Compound  Symmetry  System  Theory  Remark  Result
ordered Hf0.75Zr0.25IrSb  P-42m, #111  -  DFT-HSE06  -  formation energy -0.8 eV atom⁻¹
Co3Ni2Cu5 intermetallic  P3m1, #156  -  OFR2  -  mean density of states in a window of roughly ±0.4 eV centred on EF 0.715 states/eV per atom; degree of spin polarisation around EF -52.34 %; max. atomic spin moment ms 1.760 μ_B
PdNi intermetallic  -  (11-20) film, around 8 angstroms thick, outermost palladium swapped out for iron  GAM  -  mean density of states in a window of roughly ±0.2 eV centred on EF 1.215 states/eV per atom; degree of spin polarisation around EF -75.40 %; max. atomic spin moment ms 3.310 μ_B
RbK2LaI6 (rubidium potassium lanthanum iodide)  R3, #146  neutral La-on-K antisite (site 1 of 2), 30-atom simulation cell  PBE0  -  calculated widest gap in the density of states around EF 3.619 eV; calculated energy separation between the highest filled and lowest empty states 1.596 eV
K2B2S7  P-1, #2  Sr incorporated on the K sublattice, substituted fraction x = 1/8  DFT-HSE06  -  substitutional energy -0.4 eV
ordered LaP0.2As0.8(100) surface  Immm, #71  thickness t = 6.5 Å  PET-OMat-S (machine-learned potential)  -  surface energy σ 1.1 J/m2
MoZn3 intermetallic  P63/mmc, #194  (0001)-oriented surface, thickness t = 11.1 Å  DFT-r2SCAN  -  calculated band gap 0.0 eV
Mn2Au3Al intermetallic  P4mm, #99  (110)-oriented surface, thickness t = 7.1 Å  DFT-PBEsol  doubtful  degree of spin polarisation around EF -19.52 %
MoPd7 intermetallic  Fmmm, #69  Cu incorporated on the Pd sublattice (next to 2 Mo and 10 Pd), substituted fraction x = 1/28  DFT-PBEsol  doubtful: it relaxed to a cell whose proportions differ from the given one's by over 8%  mean density of states in a window of roughly ±0.4 eV centred on EF 0.972 states/eV per atom
YTi2Co2 intermetallic  I4/mmm, #139  -  DFT-HSE06  -  calculated band gap 0.0 eV
Sc6InS4 (scandium indium sulfide)  P21/m, #11  neutral Sc self-interstitial, 44-atom cell, μi = μi(pure element)  BEEF-vdW  doubtful: it includes the strain energy of another functional's geometry  ΔEf 3.6 eV
Zr4PtGa3  Pmm2  neutral Ga-on-Pt antisite, 32-atom cell, from the pure elements  PET-OMAD-S (machine-learned potential)  -  ΔEf 0.6 eV
hexalithium uranate(10-11) surface  R-3m, #166  thickness t = 10.3 Å  DFT-HSE06  -  electron affinity χ 1.6 eV
TaNb2Mo5 intermetallic  I4/mmm, #139  neutral vacant Mo site (next to 2 Mo, 4 Nb and 2 Ta), 32-atom cell, μi = μi(pure element)  DFT-r2SCAN  -  ΔEf 3.5 eV
Ag2HgGeS4  I-42m  O substituting for S, 1 in 16  SevenNet-0 (machine-learned potential)  -  substitutional energy -0.9 eV
CaIrFeGe2  I-4m2  (100) surface, 8.1 Å film  DFT-HSE06  doubtful: it includes the strain energy of another functional's geometry  surface energy σ 1.1 J/m2
Cs8AgAu3Bi4  C2/m  -  DFT-r2SCAN  -  average distance between Au and its 2 nearest neighbours 2.753 Å; average distance between Ag and its 2 nearest neighbours 2.763 Å
diarsenic triselenide  P-3m1, #164  sheet, 1-layer  rVV10  -  ionization potential 5.6 eV
ordered Ge1.5Si3.5C  Cm, #8  neutral vacant Si site (site 4 of 7), 36-atom cell, μi = μi(pure element)  r2SCAN+rVV10  doubtful: it includes the strain energy of another functional's geometry  ΔEf 3.1 eV
Sc4In3N7 (scandium indium nitride)  R3, #146  C incorporated on the N sublattice (site 2 of 3), substituted fraction x = 1/14  DFT-HSE06  -  substitutional energy 4.1 eV
BiRhBr6  -  neutral Bi vacancy in a sheet, 32-atom cell  DFT-PBEsol  -  electron affinity χ 6.3 eV
scandium sesquiselenide  P-31c, #163  -  DFT-r2SCAN  -  unit-cell edge length a 6.688 Å; cell parameter along the c axis 12.73 Å
BaPbCu4O4 (barium lead copper oxide)  I-4m2, #119  -  DFT-r2SCAN  -  electron effective mass 0.81 mₑ
Hf2Ti2Mn3Ir intermetallic  Pmmm, #47  -  DFT-PBEsol  -  formation energy -0.4 eV atom⁻¹
Ca2Cu4AlGe3 (calcium copper aluminum germanide)  C222, #21  Mn incorporated on the Cu sublattice (site 3 of 3), substituted fraction x = 1/12  DFT-HSE06  -  mean density of states in a window of roughly ±0.4 eV centred on EF 0.326 states/eV per atom; degree of spin polarisation around EF 0.00 %; max. atomic spin moment ms 4.159 μ_B
ordered Nb0.75Ta0.25W1.5Mo0.5  Immm, #71  -  DFT-PBEsol  -  isotropic aggregate VP 5.354 km s⁻¹; transverse wave speed cT in a polycrystalline solid 2.820 km s⁻¹; ΘD (elastic) 371.5 K
BaMgS2  Pnma  (001) surface, 20.7 Å film  DFT-HSE06  -  calculated band gap 3.2 eV
ordered Sn0.5Ge0.25Si0.25(110) surface  I-42d, #122  hydrogen-terminated film, 8.6 Å thick  DFT-PBEsol  -  ionization potential 4.5 eV
K3LaBr6 (potassium lanthanum bromide)  R-3, #148  -  PET-OMat-S (machine-learned potential)  -  elastic constant C11 14.82 GPa; elastic constant C12 13.17 GPa; elastic constant C13 7.85 GPa; elastic constant C33 16.41 GPa; elastic constant C44 -4.14 GPa
Mn2CoPd8  C2/m  -  MACE-MPA-0 (machine-learned potential)  -  formation energy -0.1 eV atom⁻¹
ordered Ga0.4Al0.6P0.2As0.8(100) surface  Imm2, #44  thickness t = 8.0 Å  DFT-HSE06  -  ionization potential 5.7 eV
Fe2Pd6Au  Fmmm  (010) surface, 11.4 Å film  DFT-PBEsol  -  surface energy σ 1.8 J/m2